Simulation summary

Formula; System; Method; Calculated band gap [eV]
alpha-CaH₂ (010) surface; 3.5 Å film; HSE06 hybrid DFT; 4.52